Y4Ir7Ge6 (Im-3m) was studied in PET-OMAD-S (machine-learned potential), where its minimum optical phonon frequency ω_min at the Γ point (imaginary modes negative) equals 64.93 cm-1. Within N12-SX, Pb3SnMgTe5 (R3m) (uniaxially strained by -1% along [11-20]) is found to have a calculated electronic band gap of 0.8 eV.